Calculated properties

Task: estimate the r2SCAN meta-GGA result for Al₇La₁₂Si (I4/mcm).
Answer: enthalpy of formation -0.39 eV atom⁻¹

Task: estimate the r2SCAN meta-GGA result for ScRhAgIn (F-43m).
Answer: enthalpy of formation -0.55 eV atom⁻¹

Q: What does r2SCAN meta-GGA give for AgNi₃CaB (P6/mmm)?
A: The enthalpy of formation is -0.31 eV atom⁻¹.

Q: What does r²SCAN+rVV10 give for C₁₃H₂₃N₃O₃ (P1)?
A: The enthalpy of formation is -0.29 eV atom⁻¹.

Task: estimate the r2SCAN meta-GGA result for Ru₂NbY₂ (Immm).
Answer: enthalpy of formation -0.33 eV atom⁻¹

Q: What does r²SCAN+U give for LiMn3(PO4)3 (C2/c)?
A: The enthalpy of formation is -2.39 eV atom⁻¹.

Q: What does r²SCAN+U give for V₃IrO₉ (C2/c)?
A: The enthalpy of formation is -2.03 eV atom⁻¹.

Q: What does r2SCAN meta-GGA give for Sc6FeP2 (Pmc21)?
A: The enthalpy of formation is -0.76 eV atom⁻¹.

Task: estimate the r²SCAN+rVV10 result for Ba8AuN2 (C2/m).
Answer: enthalpy of formation -0.45 eV atom⁻¹

Task: estimate the r²SCAN+rVV10 result for SnYKBr₆ (P3̄1c).
Answer: enthalpy of formation -1.66 eV atom⁻¹

Task: estimate the r2SCAN meta-GGA result for Sn₃AlSr (C2/m).
Answer: enthalpy of formation -0.23 eV atom⁻¹

Task: estimate the r2SCAN meta-GGA result for ScPd2Si (Cmcm).
Answer: enthalpy of formation -0.94 eV atom⁻¹

Q: What does r²SCAN+rVV10 give for PuAg₂Tl₂Te₄ (C2/m)?
A: The enthalpy of formation is -0.57 eV atom⁻¹.

Q: What does r2SCAN meta-GGA give for Ni₄Zr₂HfAs₄ (Pm)?
A: The enthalpy of formation is -0.83 eV atom⁻¹.

Q: What does r²SCAN+rVV10 give for C₁₃H₉ClN₂O₂S (P1̄)?
A: The enthalpy of formation is -0.12 eV atom⁻¹.

Q: What does r²SCAN+rVV10 give for RbCeMnTe3 (Cmcm)?
A: The enthalpy of formation is -1.30 eV atom⁻¹.

Task: estimate the r2SCAN meta-GGA result for Cs3ZnF6 (C2/m).
Answer: enthalpy of formation -2.61 eV atom⁻¹

Task: estimate the r²SCAN+rVV10 result for RbKWS4 (P21/m).
Answer: enthalpy of formation -1.15 eV atom⁻¹

Task: estimate the r2SCAN meta-GGA result for RbCd2GaO4 (I-42m).
Answer: enthalpy of formation -1.55 eV atom⁻¹

Task: estimate the r2SCAN meta-GGA result for Rh₂CuAg₃O₆ (C2/m).
Answer: enthalpy of formation -0.67 eV atom⁻¹

Task: estimate the r²SCAN+rVV10 result for Sc₂LiBr₆ (C2/c).
Answer: enthalpy of formation -1.83 eV atom⁻¹

Task: estimate the r²SCAN+U result for Ce₂OCl₃ (C2/m).
Answer: enthalpy of formation -2.98 eV atom⁻¹

Q: What does r2SCAN meta-GGA give for AuCo₂Zr₃ (P4/mmm)?
A: The enthalpy of formation is -0.37 eV atom⁻¹.

Q: What does r²SCAN+rVV10 give for C13H22O (P-1)?
A: The enthalpy of formation is -0.14 eV atom⁻¹.